Calculated properties

Formula; Symmetry; Case; Functional; Remark; Substitution energy [eV]
Sb4STe5; Pm; As substituting for Te (site 2 of 5), 1 in 20; rVV10; doubtful; 0.6